Simulation summary

Sn2LaTaO6 (R-3) by PBE -> calculated direct gap Eg,dir 2.599 eV
GaTe, two-dimensional crystal, biaxially strained in plane by -2.4% by HSE06@PBE -> calculated energy band gap 2.1 eV
InAl2GaO6 (R3), +2% biaxial strain in the (0001) plane by PBE+D3 (remark: doubtful) -> orientationally averaged effective hole mass (harmonic average) 1.826 mₑ
AlCNb₂ MAX phase, biaxially strained by +2% in the (112̄0) plane, cell otherwise fixed by PET-OMat-S (machine-learned potential) -> energy relative to the unstrained structure 13.57 meV per atom, mean in-plane stress (negative in compression) 7.030 GPa